A gain peak (mostly the O-H stretch of OH bonded to Hf) in the infrared difference spectrum (after less before, reacting groups only, field normal to the surface, 20 cm-1 line width) of the step Hf-O-H* + HfCl4 → Hf-O-HfCl3* + HCl (earlier: HfCl4 binds at O-H and loses Cl as HCl, then H2O replaces the grafted group's Cl with OH, releasing HCl (three times)) on α-cristobalite SiO2(101) with 4.9 single silanols per nm² (1.6 nm² cell) was studied in r2SCAN+rVV10 (remark: not checked against measurements; the product may have lower forms), where its IR intensity gain per cell, expressed as a single line of equal peak height equals 35 km/mol.
A gain peak (mostly the symmetric C-H stretch of CH3 bonded to O) in the infrared difference spectrum (after less before, reacting groups only, field normal to the surface, 20 cm-1 line width) of the step Si-H* + Si(nPr)(OMe)3 → Si-Si(nPr)(OMe)2* + MeOH on H–Si(100)(2×1) with one Si–H bond per dimer atom (1.2 nm² cell) was studied in r2SCAN+rVV10 (remark: not checked against measurements; this method's intensities are noisy on Si and Ge, and weak ones by twofold or more; the product may have lower forms), where its IR intensity gain per cell, expressed as a single line of equal peak height equals 40 km/mol.
Within r2SCAN+rVV10, a gain peak (mostly the symmetric C-H stretch of CH3 bonded to N; the higher in wavenumber of 2 such) in the infrared difference spectrum (after less before, reacting groups only, field normal to the surface, 20 cm-1 line width) of the step O-H* + SiMe2(NMe2)2 → O-SiMe2(NMe2)* + HNMe2 on hydroxylated m-HfO₂(1̄11) with 2.3 terminal and 2.3 bridging OH groups per nm² (1.3 nm² cell) (remark: not checked against measurements; the product may have lower forms) is found to have an IR intensity gain per cell, expressed as a single line of equal peak height of 23 km/mol.